We ran r²SCAN on the tungsten manganese phosphide WMn2P12 (space group #15) and found that its Bader partial charge averaged over W sites is 1.09 e, its Bader partial charge averaged over Mn sites is 0.53 e and its Bader partial charge averaged over P sites is -0.18 e.
When vanadium dioxyfluoride (space group #9) is calculated with r²SCAN, the Bader partial charge averaged over V sites is 2.38 e, the Bader partial charge averaged over O sites is -0.84 e and the Bader partial charge averaged over F sites is -0.69 e.
When CsHgF6 (space group C2/m) is calculated with r²SCAN, the Bader partial charge averaged over Cs sites is 0.96 e, the Bader partial charge averaged over Hg sites is 2.05 e and the Bader partial charge averaged over F sites is -0.50 e.
When the potassium neptunium plutonium telluride K3Np2PuTe6 (space group #12) is calculated with r2SCAN+rVV10, the Bader partial charge averaged over K sites is 0.79 e, the Bader partial charge averaged over Np sites is 1.69 e, the Bader partial charge averaged over Pu sites is 1.60 e and the Bader partial charge averaged over Te sites is -1.23 e.
When the Hf-Co-In compound HfCoIn (space group #189) is calculated with r²SCAN, the Bader partial charge averaged over Hf sites is 1.43 e, the Bader partial charge averaged over Co sites is -1.11 e and the Bader partial charge averaged over In sites is -0.32 e.
We ran r²SCAN on Nb4CAs2 (space group #55) and found that its Bader partial charge averaged over Nb sites is 1.11 e, its Bader partial charge averaged over C sites is -1.89 e and its Bader partial charge averaged over As sites is -1.27 e.
We ran r2SCAN+U on the silver copper aluminum fluoride AgCuAlF6 (space group #15) and found that its Bader partial charge averaged over Ag sites is 0.85 e, its Bader partial charge averaged over Cu sites is 1.45 e, its Bader partial charge averaged over Al sites is 2.63 e and its Bader partial charge averaged over F sites is -0.82 e.
When the cesium cadmium fluoride Cs2CdF5 (space group #123) is calculated with r²SCAN, the Bader partial charge averaged over Cs sites is 0.93 e, the Bader partial charge averaged over Cd sites is 1.63 e and the Bader partial charge averaged over F sites is -0.70 e.